DFT results

SnBa2CsS4Cl (P21/c, monoclinic) by B3LYP => calculated minimum direct band gap 3.88 eV
tetragonal rutile SnO2 by GGA-PBEsol => ε(0) 12.5 [experimental value: static permittivity = 14 (cassiterite, natural mineral grains)]
Au2Zr (I4/mmm, tetragonal) by r2SCAN+D3 => unit cell dimension a 3.550 Å, cell length c 8.787 Å [experimental value: a = 3.544, c = 8.732 Å (MoSi2 type)]
La3Si2 (P4/mbm, tetragonal) by GGA-PBE => unit cell dimension a 7.932 Å, cell length c 4.443 Å [experimental value: a = 7.87, c = 4.5 Å]